First-principles data

| compound | space group | system | method | calculated minimum vertical band gap [eV] | lab value |
|---|---|---|---|---|---|
| wurtzite AlAs | P63mc | +3% biaxial strain in the (0001) plane | PBE0@PBE | 2.420 | unstrained AlAs (phase not stated): smallest direct gap = 3.13 eV (4 K) |